C3H12F3N [Pnma, no. 62] by r2SCAN+rVV10 -> closest H–F contact distance 0.99 Å, closest H–N contact distance 1.04 Å, closest C–H contact distance 1.09 Å
CaLa2Rh4Sn3 [P-4m2, no. 115] by r²SCAN -> average interband contribution to Im(ε) in the 800–2500 nm range 29
Cs2Co2Mo3O12 [P2_12_12_1, no. 19] by r2SCAN+U shifted to the HSE06 gap -> refractive index n (λ → ∞) 1.95, high-frequency dielectric constant 3.82, optical constant n at 589 nm 2.01, double refraction at long wavelengths 0.001, birefringence (λ = 589 nm) 0.001, V-number 24
LaSnS3 [Pnma, no. 62] by r²SCAN -> La 5d projected DOS at the Fermi level (states/eV per La atom) 0.15, La 4f projected DOS at the Fermi level (states/eV per La atom) 0.089, Sn 5s projected DOS at the Fermi level (states/eV per Sn atom) 0.43, Sn 5p projected DOS at the Fermi level (states/eV per Sn atom) 0.048, S 3p projected DOS at the Fermi level (states/eV per S atom) 0.24